First-principles data

Compound & Symmetry & Functional & Remark & Energy of mixing from PbS and PbSe in the P63/mmc structure [meV/atom] \\
\hline
hexagonal Pb6SeS5 & P-62m, No. 189 & MACE-MPA-0 (machine-learned potential) & doubtful: the cell and its end members may not have kept one structure & -0.454 \\